Simulation summary

| formula | symmetry | case | theory | remark | result | experiment |
|---|---|---|---|---|---|---|
| orthorhombic Nb$_{3}$V$_{2}$Ge | Cmmm | - | PET-MAD-S 1.6 (machine-learned potential) | - | bulk modulus B 156 GPa | - |
| InSeO3F | P2_1/m, #11 | - | SevenNet-l3i5 (machine-learned potential) | without LO-TO splitting | maximum zone-center phonon frequency (no LO-TO splitting) 812 cm⁻¹ | - |
| tetragonal LaRu$_{2}$Ga$_{2}$ | I4/mmm | - | DFT (PBEsol) | - | average volume per atom 18.3 Å³ per atom | - |
| orthorhombic ordered InP$_{0.75}$Sb$_{0.25}$ | Amm2 | - | optB88-vdW | doubtful: it includes the strain energy of another functional's geometry | E$_{form}$ -0.14 eV per atom | - |
| cubic Rh$_{2}$ZnAl | Fm$\bar{3}$m | uniaxial strain ε = +2% along [001] | HISS | without LO-TO splitting | maximum zone-center phonon frequency (no LO-TO splitting) 304 cm⁻¹ | - |
| trigonal Ta$_{2}$Ru | P$\bar{3}$m1 | - | SCAN | - | average DOS within approximately ±0.2 eV of the Fermi level 0.345 states/eV per atom | - |
| rock-salt TlCl | Fm-3m | - | GLLB-SC | - | directionally averaged hole effective mass (harmonic mean) 0.473 m_0 | TlCl (phase not stated): hole mass 0.98 m_e (transverse, polaron mass, 100 ellipsoid, at 5 K or lower, cyclotron resonance) |
| rhombohedral ordered In$_{0.5}$Ga$_{0.5}$P$_{0.5}$Sb$_{0.5}$ | R3m | same cell size and shape as InGaAsSb | DFT (PBEsol) | - | mean nearest-neighbour distance 2.567 Å; ⟨d⟩ from the P site to its 4 NNs 2.569 Å | - |
| Ir2ZnGa | P4/mmm | - | r2SCAN+SOC | - | average DOS within approximately ±0.2 eV of the Fermi level 0.233 states/eV per atom | - |
| rhombohedral Zr$_{3}$N$_{4}$ | R$\bar{3}$m | +0.8% (0001) biaxial strain | DFT-LDA | - | energy relative to the unstrained structure 2.205 meV atom⁻¹; average of the two in-plane principal stresses (tension taken as positive) 3.671 GPa | - |
| trigonal CsKAsH | P3m1 | same cell size and shape as CsKPH | DFT (PBEsol) | - | lowest zone-center optical phonon frequency (negative if imaginary) 57.25 cm⁻¹ | - |
| orthorhombic ZnPb$_{3}$S$_{2}$Se$_{2}$ | Pmm2 | - | HISS | - | calculated lowest direct bandgap 0.737 eV; directionally averaged hole effective mass (harmonic mean) 0.218 m_0 | - |